DFT results

At the r2SCAN+U level, iron dititanate (#63) (gap: own, wavelength: 589, thickness: 500) shows a calculated blueshift of the optical absorption onset from the electronic band gap of 0.10 eV, a calculated Kane parameter Ep for the transition across the lowest direct bandgap of 0.03 eV, a refractive index n (λ = 589 nm) of 2.58 and a Δn(589 nm) of 0.138. At the isotropic Eliashberg theory in r2SCAN level, Sc3GeSe2 (Immm) shows a superconducting critical temperature Tc from the isotropic Eliashberg equations of 0.0 K.